180° wall with an (010) wall plane in the polar o-phase (Pca2_1) of HfO2, wall preserving the tetragonal pattern but offsetting the polar layers by half a cell, Δa/a = 0% and Δb/b = +3% at right angles to the polar axis
functional: HSE06 on r2SCAN+rVV10 geometries
remark: not checked against measurements
barrier for the whole wall to move one step, with oxygen staying in its cation tetrahedron: 6.7 mJ/m²